Calculated properties

Q: What does G0W0@ωB97X-D3(BJ)//ωB97X-D3(BJ) give for gaseous Pt(MeCp)Me2 (name: dimethyl(methylcyclopentadienyl)platinum) (remark: not checked against measurements)?
A: The binding energy of occupied level 19 (counted from the highest, with levels of like energy grouped) is 15.0 eV, the binding energy of occupied level 20 (counted from the highest, with levels of like energy grouped) is 17.2 eV, the binding energy of occupied level 21 (counted from the highest, with levels of like energy grouped) is 18.1 eV, the binding energy of occupied level 22 (counted from the highest, with levels of like energy grouped) is 18.5 eV, the binding energy of occupied level 23 (counted from the highest, with levels of like energy grouped) is 20.8 eV and the binding energy of occupied level 24 (counted from the highest, with levels of like energy grouped) is 21.3 eV.

Task: estimate the PBEsol on r2SCAN geometries result for the recoil ejection of F from the surface of F/Al(100) at a coverage of 9.4 atoms/nm² (outermost F atom with 1 F-Al bond to the surface, recoil along the outward surface normal, 1.27 nm² cell, 0 K) (remark: the same calculation in r2SCAN missed its lab check on differences between elements' cohesive energies).
Answer: frozen-atom removal energy (to take neutral F far away with every atom frozen) 7.35 eV

Q: What does r2SCAN on HSE06 geometries give for vanadium incorporated on the Si sublattice complexed with a C self-interstitial in 4H-SiC [P63mc, No. 186] (4H polytype, charge +2, spin 1/2, on the quasi-cubic site of Si, about Cs symmetry, nucleus: Si with 4 C at 1.87 to 1.88 Å, 3.27 Å from the atom with the most spin, mean of 2 alike) (remark: the isotropic part lacks core polarization)?
A: The isotropic ²⁹Si hyperfine coupling a is -17.0 MHz and the axial ²⁹Si hyperfine coupling b (A∥ = a + 2b) is -1.60 MHz.

Task: estimate the PBEsol result for lanthanum- and chlorine-doped TiO2 anatase (1 La in place of titanium and 1 Cl in place of oxygen in 16 formula units) (most favorable arrangement found, P1 symmetry, no external stress, a ≤ b in the ideal anatase frame) (remark: not checked against measurements).
Answer: lattice constant a 3.775 Å, lattice constant b 3.836 Å, lattice constant c 10.372 Å, volume per formula unit 37.53 Å³ and largest deviation of a cell angle from 90° 2.3 degrees

Task: estimate the HSE06 result for O interstitial close to the Si(110)/SiO2 interface (3.2 Å into the amorphous SiO2 from interface 1, bonded to 2 Si at charge 0, bonded to 1 H + 1 Si at charge -2) (remark: one site in one model; one charge is only metastable; its rebonding leaves an atom further out short of a bond; the defect moves or rebonds away from this site; not converged with the cell's size; this method missed its lab check; includes rebonding).
Answer: mass-weighted displacement ΔQ between the charge states (-1/-2) 3.7 amu^½ Å

Q: What does transition-state theory on rev-vdW-DF2//r2SCAN+rVV10 give for the reaction Si-H* + Ga(NMe2)3 → Si-Ga(NMe2)2* + HNMe2 (ligand exchange on a hydrogen-ended surface) on H-terminated Si(100)-(2×1) with one H per dimer atom (A_cell = 1.18 nm²) (remark: not checked against measurements)?
A: The log10 of the rate constant of crossing the barrier in s⁻¹ (from the adsorbed state, 100 °C) is 5.1, the log10 of the rate constant of crossing the barrier in s⁻¹ (from the adsorbed state, 200 °C) is 6.8, the log10 of the rate constant of crossing the barrier in s⁻¹ (from the adsorbed state, 300 °C) is 7.9 and the log10 of the rate constant of crossing the barrier in s⁻¹ (from the adsorbed state, 400 °C) is 8.7.

Q: What does r2SCAN give for Cl trapped at a vacancy of Ti in TiC [Fm-3m] (Cl next to 5 Ti and 6 C, host C displaced off the lattice sites)?
A: The vibrational energy ħω of Cl in the fixed host (lowest of three modes) is 43 meV, the vibrational energy ħω of Cl in the fixed host (middle of three modes) is 48 meV and the vibrational energy ħω of Cl in the fixed host (highest of three modes) is 48 meV.

Q: What does r2SCAN give for a Zn atom (bonded to 4 O; 3.60 Å from the defect) at interstitial H (charge +1; as a hydroxyl; nearest metals Zn at 2.4 Å, Ga at 2.4 Å, Zn at 2.5 Å, Zn at 2.7 Å and Ga at 2.9 Å) in amorphous ternary oxide containing gallium and zinc in a mole ratio of 1 to 2 (remark: not checked against measurements; a learned potential made the glass; without the cell's charged background, about 0.2 eV higher per unit of positive charge; with the core hole its sign may differ)?
A: The initial-state Zn 1s binding-energy shift (relative to its element's mean in the defect-free film) is 0.19 eV and the initial-state Zn 1s binding-energy shift (relative to the same atom without the defect) is 0.09 eV.

Task: estimate the optB86b-vdW on r2SCAN geometries result for a potassium dopant on a titanium site in TiSi₂ (titanium disilicide) [Fddd, #70] (remark: not checked against measurements).
Answer: solution energy (against bulk K and bulk Ti) 7.04 eV

Q: What does DD-r2SCAN give for the point defect P(O) in monoclinic Ga2O3 (3-coordinate O site, mean O–Ga bond length 1.91 Å, spin-only moments 0 μB (charge +3) and 1 μB (charge +2), charge +3 in a higher-lying local minimum) (remark: it has rearranged away from the named sites; a lower electronic state was found; one charge is never the lowest (negative U); one vibration describes it poorly; from an extrapolated curve; such barriers missed their lab check, and real ones can be far lower)?
A: The classical capture barrier from the configuration-coordinate curves (electron capture at charge +3) is 0.01 eV and the Marcus capture barrier (electron capture at charge +3) is 0.01 eV.

Q: What does r2SCAN on HSE06 geometries give for the point defect Ag(Ti) in rutile (TiO2) (charge -2, spin 1/2, about C2h symmetry, nucleus: O with 2 Ti at 1.85 Å and 1 Ag at 2.12 Å, 2.12 Å from the atom with the most spin, mean of 2 alike)?
A: The quadrupole coupling eQVzz/h of ¹⁷O is -2.63 MHz and the net spin on the atom (in its Voronoi cell) is 0.044 electrons.

Q: What does r2SCAN give for an O atom (bonded to 2 In and 1 Ga; 2.59 Å from the defect) at an O vacancy holding one H (charge +1; as H on metal; the missing O was bonded to 1 In and 2 Ga; nearest metals Ga at 1.6 Å, In at 2.2 Å, Ga at 2.8 Å, In at 3.4 Å and Ga at 3.6 Å) in amorphous ternary oxide containing indium and gallium in a mole ratio of 1 to 1 (remark: not checked against measurements; a learned potential made the glass; includes a lasting rearrangement of the glass; without the cell's charged background, about 0.2 eV higher per unit of positive charge; with the core hole its sign may differ)?
A: The initial-state O 1s binding-energy shift (relative to its element's mean in the defect-free film) is 0.19 eV and the initial-state O 1s binding-energy shift (relative to the same atom without the defect) is 0.18 eV.